Computed values

With HSE06, we obtain for zinc-blende ZnSe [F-43m] a theoretical smallest direct gap of 2.432 eV. In the lab, it shows a band gap of 2.7 eV (bulk).

Calculations on Pb4ZnS3Se2 [I4mm] with DD-r²SCANH yield a theoretical smallest direct gap of 1.578 eV.

Calculations on MgZnTe2 [Pmc21] ((100)-plane biaxial strain: -1.2%) with HSE06 yield a theoretical smallest direct gap of 2.544 eV.

Calculations on chalcopyrite MgGeAs2 with LDA yield a theoretical smallest direct gap of 0.729 eV.

With WC, we obtain for Al2PSb [P-4m2] ((110) in-plane biaxial strain of +2%, no out-of-plane cell relaxation) a theoretical smallest direct gap of 0.501 eV.

Calculations on AgHg2GaTe4 [I-42m] (lattice parameters set to AgCd2GaTe4 values) with GW (G0W0@r²SCAN) yield a theoretical smallest direct gap of 0.487 eV.

Calculations on Au8SF6 [R-3] with HSE06 yield a theoretical smallest direct gap of 1.637 eV.

With rev-vdW-DF2, we obtain for CsKPdGe2 [P-6m2] a theoretical smallest direct gap of 0.342 eV.

With B1WC, we obtain for Ga2O3 [R3m] (-1.5% biaxial strain in the (0001) plane) a theoretical smallest direct gap of 3.681 eV. In experiments on unstrained Ga2O3 (β, C2/m), the smallest direct gap is 4.9 eV (ARPES).

With HSE06, we obtain for Ba3PtO4 [I4/mmm] ((001)-plane biaxial strain: +1%) a theoretical smallest direct gap of 3.091 eV, an energy relative to the unstrained cell of 3.459 meV/atom and a mean in-plane stress, positive in tension of 2.997 GPa.

Calculations on argutite (GeO2) (uniaxial [001] strain of +2%, laterally clamped) with r2SCAN yield a theoretical smallest direct gap of 2.029 eV. As measured, unstrained GeO2 (rutile, P42/mnm) has a band gap of 4.6 eV.

With DD-RSH-CAM, we obtain for Zn2Ga3AlO8 [R-3m] ((0001)-plane biaxial strain: -1.5%) a theoretical smallest direct gap of 6.787 eV.

Calculations on SeO2 [C2/c] with HSE06+D3(BJ) (remark: doubtful: it relaxed to a cell whose proportions differ from the given one's by over 8%) yield a theoretical smallest direct gap of 4.863 eV.

With HSE06, we obtain for MgCdTe2 [P-4m2] ((001)-plane biaxial strain: +3%) a theoretical smallest direct gap of 2.113 eV.

With LDA, we obtain for Ba2PbS3 [P-3m1] a theoretical smallest direct gap of 1.843 eV.

With HSE06, we obtain for Ba2ScAuO6 [Fm-3m] a theoretical smallest direct gap of 3.103 eV, a shear modulus (Hill average) of 90.62 GPa, a Young's modulus (Hill average) of 227.1 GPa, an elastic constant C11 of 274.7 GPa, an elastic constant C12 of 92.37 GPa and an elastic constant C44 of 90.26 GPa.

With HSE06, we obtain for RbAg3Te2 [P-3m1] a theoretical smallest direct gap of 2.919 eV.

Calculations on Rb2BeO2 [I4/mmm] (lattice parameters set to K2BeO2 values) with SCAN+rVV10 yield a theoretical smallest direct gap of 3.487 eV.

Calculations on Mo3S5Te [P31m] with r²SCAN+rVV10 yield a theoretical smallest direct gap of 0.805 eV.

With r²SCAN0, we obtain for Ga2Al3P5 [R3m] a theoretical smallest direct gap of 3.852 eV.

With r2SCAN, we obtain for Zn6S3SeTe2 [P3m1] a theoretical smallest direct gap of 0.743 eV.

With HSE06, we obtain for brownmillerite Sr2In2O5 [Ima2] ((100)-plane biaxial strain: -1.2%) a theoretical smallest direct gap of 2.274 eV.

With mTASK, we obtain for trigonal AgC2N3 [P3121] (+3% uniaxial strain along [1-100], other dimensions held) a theoretical smallest direct gap of 4.820 eV.

Calculations on Sc2AlN3 [C2/m] with M06-HF yield a theoretical smallest direct gap of 8.069 eV.

With TASK, we obtain for In2GaAlP4 [Amm2] a theoretical smallest direct gap of 2.129 eV.

With HSE06, we obtain for Cs3RbBr4 [Cmmm] a theoretical smallest direct gap of 5.435 eV.

With r²SCAN+D3(BJ), we obtain for BeCdSSe [Pmc21] a theoretical smallest direct gap of 2.519 eV.

With DD-r²SCANH, we obtain for In3Ga2P4As [Imm2] ((001)-plane biaxial strain: -1%) a theoretical smallest direct gap of 1.477 eV.

With HSE06, we obtain for YCoH6 [R-3m] a theoretical smallest direct gap of 3.479 eV.

With HSE06, we obtain for TiSiO4 [I-4] a theoretical smallest direct gap of 6.163 eV.

With HSE06, we obtain for MgZn5S4Te2 [Cm] (on the lattice of CdZn5S4Te2) a theoretical smallest direct gap of 1.968 eV.

Calculations on In2GaAl2As5 [I-4m2] (on the lattice of In2GaAl2P5) with HSE06 yield a theoretical smallest direct gap of 1.848 eV.